DFT results

tetragonal Cd$_{12}$Ge$_{17}$B$_8$O$_{58}$ (P$\bar{4}$, tetragonal) by rev-vdW-DF2 -> enthalpy of formation -1.80 eV per atom
orthorhombic RbCu$_2$VS$_4$ (Ama2, orthorhombic) by optB88-vdW -> enthalpy of formation -0.92 eV per atom